Calculated properties

DFT-PBE gives Cs2NaBiI6 in Fm-3m ((111)-plane biaxial strain: +1.5%, cell clamped out of plane) (remark: doubtful) an electron band mass of 0.34 m_e.
DFT-r2SCAN predicts that the niobium tantalum oxide Nb$_{3}$TaO$_{8}$ in Cmmm, no. 65 has an average DOS within approximately ±0.4 eV of the Fermi level of 0.346 states/eV per atom.
DFT-PBEsol predicts that the sodium cadmium iodide Na$_{6}$CdI$_{8}$ in Fm$\bar{3}$m, no. 225 has a mean atomic volume of 35 Å3/atom.
DFT-PBEsol gives CNNbZr in R3m, no. 160 (+3% uniaxial strain parallel to [11$\bar{2}$0]) an a-axis length of 3.194 angstrom, a unit-cell parameter c of 15.53 angstrom, a mass per unit volume of 7.495 g/cc, a mean nearest-neighbor separation of 2.227 angstrom, a shortest Nb–neighbor distance in the first coordination shell of 2.201 angstrom and a first-shell Nb bond distance (max.) of 2.278 angstrom.